Calculated properties

A surface Al atom (bonded to 4 N, and to Ga of the adsorbate; 1.0 Å below the adsorbate-free surface's top heavy atom) beside reacted GaMe3 (split into CH3Ga (on Al and N) and 2 × CH3 (on Al)) on clean AlN(10-10) surface (θ = 1.08 nm⁻²) was studied in r²SCAN+rVV10 (remark: other products may be lower), where its shortest Al–N bond length equals 1.82 Å, its largest bonded Al–N distance equals 1.89 Å and its r(Al_surf–Ga_ads) equals 2.49 Å.